Computed values

ZnMg4S5 (#166) by PBEsol → elastic constant C13 45.13 GPa, elastic constant C33 154.6 GPa, elastic constant C44 50.03 GPa, Poisson's ratio (Hill average) 0.240, longitudinal speed of sound in a polycrystal 6.917 km/s, transverse speed of sound in a polycrystal 4.043 km/s
InCaF6 (#225) by r²SCAN+D3(BJ) → density of states within about 0.2 eV of the Fermi level 1.779 states/eV per atom